Calculated properties

orthorhombic NiSiTi [#62] by r2SCAN meta-GGA → light transmittance τ$_v$ of a layer of thickness 10 nm under daylight illumination 21 %, plasmonic FOM (−Re ε/Im ε) at 633 nm 0.00, 633 nm reflectivity 55 %, reflectance difference between polarizations at 633 nm 14 points, average interband ε$_2$ from 800 to 2500 nm 40.6, average C$_{abs}$/V of a small sphere in water (λ = 700–1350 nm) 4.1 μm² per μm³
tetragonal As$_4$BeGe$_2$Zn [#121] by HSE06 hybrid DFT → magnetic moment 0.0 μB per atom
monoclinic CoRuS$_4$ [#14] by r2SCAN meta-GGA → theoretical density 5.47 g/cm^3, decomposition energy (negative if stable) 15 meV/atom, crystal binding energy relative to isolated atoms 4.37 eV atom⁻¹, density of states at the Fermi energy 0.18 per eV per atom
Tb2CTe(10-14) [#166] by r2SCAN meta-GGA → surface energy γ 0.6 J/m2